formula  case  method  remark  O 1s BE shift (initial state only) vs. mean O BE of the defect-free film [eV]  change in the atom's initial-state O 1s binding energy on introducing the defect [eV]
amorphous Ga-Zn oxide (Ga:Zn = 1:5)  O atom (bonded to 1 Ga and 3 Zn; 3.49 Å from the defect) at an O vacancy holding one H (charge -1; as H on metal; the missing O was bonded to 1 Ga and 3 Zn; nearest metals Zn at 1.6 Å, Zn at 2.2 Å, Zn at 2.2 Å, Ga at 2.3 Å and Zn at 3.3 Å)  r2SCAN  not checked against measurements; a learned potential made the glass; it may ionize in a larger cell; metals trap two of the electrons, and in HSE06 such forms are almost never as stable as charge +1; without the cell's charged background, about 0.2 eV higher per unit of positive charge; with the core hole its sign may differ  0.46  -0.02
amorphous Ga-Zn oxide (Ga:Zn = 2:1)  O atom (bonded to 3 Ga; 1.55 Å from the defect) at an O vacancy with two H 3.4 and 5.8 Å away (charge +2; as one H on metal and a hydroxyl; the missing O was bonded to 2 Ga and 1 Zn; the metals nearest to the vacant site are Ga at 1.7 Å, Ga at 2.0 Å, Zn at 2.2 Å, Ga at 3.3 Å and Zn at 3.4 Å)  r2SCAN  not checked against measurements; a learned potential made the glass; includes a lasting rearrangement of the glass; without the cell's charged background, about 0.2 eV higher per unit of positive charge; with the core hole its sign may differ  0.82  0.01
indium gallium oxide (amorphous, 1 In per 5 Ga)  O atom (bonded to 4 Ga; to 3 Ga without the defect; 3.50 Å from the defect) at an O vacancy with one H 3.2 Å away (charge -1; as H on metal; the missing O was bonded to 3 Ga; the metals nearest to the vacant site are Ga at 1.6 Å, In at 1.8 Å, Ga at 2.1 Å, Ga at 3.1 Å and Ga at 3.4 Å)  r2SCAN  not checked against measurements; a learned potential made the glass; metals trap two of the electrons, and in HSE06 such forms are almost never as stable as charge +1; without the cell's charged background, about 0.2 eV higher per unit of positive charge; with the core hole its sign may differ  0.35  0.01
non-crystalline In–Ga–Zn oxide with [In]:[Ga]:[Zn] = 1:4:1  O atom (bonded to 3 Ga; 2.62 Å from the defect) at an O vacancy holding one H (charge -1; as H on metal; the missing O was bonded to 2 Ga and 1 Zn; nearest metals Ga at 1.3 Å, Ga at 1.7 Å, Zn at 2.1 Å, Ga at 3.0 Å and Ga at 3.5 Å)  r2SCAN  not checked against measurements; a learned potential made the glass; metals trap two of the electrons, and in HSE06 such forms are almost never as stable as charge +1; without the cell's charged background, about 0.2 eV higher per unit of positive charge; with the core hole its sign may differ  0.08  0.26
a-InGaZnO₄ obtained at a quenching rate of 3 K ps⁻¹  O atom (of a hydroxyl; neighbours Ga at 1.89 Å (which has 4 O), Zn at 2.03 Å (4 O), Zn at 2.13 Å (5 O); H at 1.018 Å; 1.02 Å from the defect) at interstitial H (charge +1; as a hydroxyl; nearest metals Ga at 2.2 Å, Zn at 2.4 Å, Zn at 2.4 Å, Zn at 2.5 Å and In at 2.7 Å)  r2SCAN  not checked against measurements; a learned potential made the glass; without the cell's charged background, about 0.2 eV higher per unit of positive charge; with the core hole its sign may differ  0.38  0.99
indium gallium oxide (amorphous, 1 In per 2 Ga)  O atom (bonded to 3 In and 1 Ga; 3.45 Å from the defect) at interstitial H (charge -1; as a hydroxyl; nearest metals In at 2.5 Å, In at 2.5 Å, In at 2.5 Å, Ga at 2.9 Å and Ga at 3.1 Å)  r2SCAN  not checked against measurements; a learned potential made the glass; metals trap two of the electrons, and in HSE06 such forms are almost never as stable as charge +1; includes a lasting rearrangement of the glass; without the cell's charged background, about 0.2 eV higher per unit of positive charge; with the core hole its sign may differ  -0.32  0.00
gallium zinc oxide (amorphous, 1 Ga per 2 Zn)  O atom (bonded to 4 Zn; 3.32 Å from the defect) at interstitial H (charge -1; as H on metal; nearest metals Zn at 1.6 Å, Zn at 1.8 Å, Ga at 3.2 Å, Ga at 3.4 Å and Zn at 3.5 Å)  r2SCAN  not checked against measurements; a learned potential made the glass; usually not the lowest form at this charge; includes a lasting rearrangement of the glass; without the cell's charged background, about 0.2 eV higher per unit of positive charge; with the core hole its sign may differ  -0.40  -0.46
indium zinc oxide (amorphous, 2 In per 1 Zn)  O atom (of a hydroxyl; neighbours Zn at 1.96 Å (which has 4 O), Zn at 2.06 Å (4 O), In at 2.24 Å (5 O); H at 0.979 Å; 0.98 Å from the defect) at interstitial H (charge -1; as a hydroxyl; nearest metals Zn at 2.2 Å, In at 2.3 Å, In at 2.4 Å, In at 2.6 Å and Zn at 2.7 Å)  r2SCAN  not checked against measurements; a learned potential made the glass; it may ionize in a larger cell; metals trap two of the electrons, and in HSE06 such forms are almost never as stable as charge +1; includes a lasting rearrangement of the glass; without the cell's charged background, about 0.2 eV higher per unit of positive charge; with the core hole its sign may differ  1.24  0.88
non-crystalline In–Ga–Zn oxide with [In]:[Ga]:[Zn] = 3:2:1  O atom (bonded to 1 In and 2 Ga; 3.44 Å from the defect) at an O vacancy with two H 2.1 and 4.1 Å away (charge +2; as one H on metal and a hydroxyl; the missing O was bonded to 1 In and 2 Ga; the metals nearest to the vacant site are Ga at 2.4 Å, In at 2.5 Å, Ga at 2.6 Å, In at 3.2 Å and In at 3.3 Å)  r2SCAN  not checked against measurements; a learned potential made the glass; without the cell's charged background, about 0.2 eV higher per unit of positive charge; with the core hole its sign may differ  0.04  0.06
gallium zinc oxide (amorphous, 1 Ga per 1 Zn)  O atom (bonded to 1 Ga and 2 Zn; 3.73 Å from the defect) at an O vacancy (charge 0; the missing O was bonded to 1 Ga and 3 Zn; nearest metals Zn at 1.5 Å, Zn at 1.6 Å, Zn at 1.9 Å, Ga at 1.9 Å and Zn at 3.7 Å)  r2SCAN  not checked against measurements; a learned potential made the glass; with the core hole its sign may differ  -0.13  -0.04
non-crystalline In–Ga–Zn oxide with [In]:[Ga]:[Zn] = 1:1:4  O atom (bonded to 1 Ga and 2 Zn; to 1 Ga and 3 Zn without the defect; 2.65 Å from the defect) at an O vacancy with one H 3.8 Å away (charge -1; as H on metal; the missing O was bonded to 1 In, 1 Ga and 2 Zn; the metals nearest to the vacant site are Zn at 1.6 Å, In at 1.6 Å, Zn at 2.1 Å, Zn at 2.4 Å and Ga at 2.9 Å)  r2SCAN  not checked against measurements; a learned potential made the glass; it may ionize in a larger cell; metals trap two of the electrons, and in HSE06 such forms are almost never as stable as charge +1; without the cell's charged background, about 0.2 eV higher per unit of positive charge; with the core hole its sign may differ  -0.24  0.01
indium gallium oxide (amorphous, 3 In per 1 Ga)  O atom (neighbours Ga at 1.87 Å (which has 4 O), Ga at 2.12 Å (5 O), In at 2.16 Å (4 O), In at 2.38 Å (5 O); 2.46 Å from the defect) at interstitial H (charge -1; as H on metal; nearest metals In at 1.9 Å, In at 2.0 Å, Ga at 2.7 Å, In at 3.2 Å and In at 3.2 Å)  r2SCAN  not checked against measurements; a learned potential made the glass; usually not the lowest form at this charge; includes a lasting rearrangement of the glass; without the cell's charged background, about 0.2 eV higher per unit of positive charge; with the core hole its sign may differ  0.24  -0.30
amorphous In-Ga-Zn oxide (In:Ga:Zn = 1:3:6)  O atom (bonded to 2 Ga and 1 Zn; 2.06 Å from the defect) at an O vacancy (charge +2; the missing O was bonded to 1 In, 1 Ga and 2 Zn; nearest metals Ga at 2.2 Å, Zn at 2.2 Å, Zn at 2.3 Å, In at 2.5 Å and Zn at 2.9 Å)  r2SCAN  not checked against measurements; a learned potential made the glass; without the cell's charged background, about 0.2 eV higher per unit of positive charge; with the core hole its sign may differ  0.63  0.62
a-Ga₂O₃  O atom (bonded to 3 Ga; 3.42 Å from the defect) at an O vacancy with one H 2.3 Å away (charge -1; as H on metal; the missing O was bonded to 3 Ga; the metals nearest to the vacant site are Ga at 1.0 Å, Ga at 1.7 Å, Ga at 3.0 Å, Ga at 3.5 Å and Ga at 3.6 Å)  r2SCAN  not checked against measurements; a learned potential made the glass; metals trap two of the electrons; includes a lasting rearrangement of the glass; without the cell's charged background, about 0.2 eV higher per unit of positive charge; with the core hole its sign may differ  0.42  -0.10
amorphous In-Ga-Zn oxide (In:Ga:Zn = 2:3:1)  O atom (bonded to 3 In and 1 Zn; 2.94 Å from the defect) at interstitial H (charge -1; as H on metal; nearest metals In at 1.8 Å, In at 2.1 Å, Ga at 2.7 Å, Ga at 2.8 Å and In at 3.2 Å)  r2SCAN  not checked against measurements; a learned potential made the glass; the structure isn't a minimum in HSE06; usually not the lowest form at this charge; includes a lasting rearrangement of the glass; without the cell's charged background, about 0.2 eV higher per unit of positive charge; with the core hole its sign may differ  0.11  0.01
non-crystalline In–Ga–Zn oxide with [In]:[Ga]:[Zn] = 2:1:3  O atom (bonded to 2 In and 1 Ga; 2.42 Å from the defect) at an O vacancy with two H 3.6 and 3.9 Å away (charge +2; as one H on metal and a hydroxyl; the missing O was bonded to 1 In and 3 Zn; the metals nearest to the vacant site are Zn at 1.7 Å, Zn at 2.2 Å, Zn at 2.2 Å, In at 2.5 Å and Zn at 3.0 Å)  r2SCAN  not checked against measurements; a learned potential made the glass; without the cell's charged background, about 0.2 eV higher per unit of positive charge; with the core hole its sign may differ  -0.02  -0.25